According to DD-PBE0 on HSE06 geometries, interstitial Fe in β-Si3N4 (P63/m) (charge 0, spin 1, about S6 symmetry, nucleus: N with 3 Si at 1.73 Å, 4.44 Å from the atom with the most spin, mean of 6 alike) has an a_iso(¹⁴N) of -0.53 MHz, an axial part b of the ¹⁴N hyperfine interaction (A∥ = a_iso + 2b) of 0.06 MHz, a CQ(¹⁴N) of -2.40 MHz and a Voronoi spin population of the atom of -0.001 electrons.